Computed values

rSCAN run on InGa3As4 (space group Cm), +1.6% biaxial strain in the (100) plane, other dimensions held finished: E_strain = 6.167 meV atom⁻¹, direction-averaged in-plane stress σ_ip (positive for tension) = 2.503 GPa